Simulation summary

Calculations on Sn₄Ge₄Te₉S₃ (No. 1) with optB88-vdW (remark: doubtful: it includes the strain energy of another functional's geometry) yield a mixing energy relative to SnGeS₃ and SnGeTe₃ in the P21/c structure of 14.18 meV/atom.